First-principles data

compound  symmetry  case  theory  work function [eV]
Zr6AlN(11-20) slab  R-3, no. 148  d_slab = 4.2 Å  PBEsol  3.48
BaLa2Co(11-20) slab  P-3m1, no. 164  d_slab = 4.1 Å  HSE06  2.41
Fe3Ni2(001) slab  Pmna, no. 53  d_slab = 11.3 Å  r2SCAN+rVV10  4.64
Mg3TiRh4(11-20) slab  R-3m, no. 166  d_slab = 6.5 Å  r2SCAN  4.34
V5Si  Cmmm  (010) surface, 18.3 Å film  HSE12s  4.95
NiCu3  -  (001) film, about 13 Å thick ({10-10} on the underlying hexagonal axes), with Fe for the outermost Cu  HSE06  4.27
V2WSi6(001) slab  C222, no. 21  d_slab = 6.4 Å  HSE06  4.19
Zr6Ga2Al(10-10) slab  P-62m, no. 189  d_slab = 19.5 Å  HSE06  3.61
V3W5(110) slab  P4/mmm, no. 123  d_slab = 6.5 Å  HISS  5.11
MoAlN2(11-20) slab  P3m1, no. 156  d_slab = 7.5 Å  PBEsol  3.66
Hf2NiSi2(100) slab  P4/mbm, no. 127  d_slab = 9.2 Å  mBEEF  3.76
ScNiCu(110) slab  I4mm, no. 107  d_slab = 11.3 Å  PBEsol  3.70